DFT results

compound	symmetry	case	functional	d_min(B–O) at the defect [Å]	average distance to 2 neighbouring O atoms from the defect B whose closest O is further away [Å]
wurtzite BeO	P63mc	defect pair of boron incorporated on the beryllium sublattice and boron incorporated on the beryllium sublattice, C1 geometry, q = -1	PBEsol at r2SCAN's lattice	1.446	1.510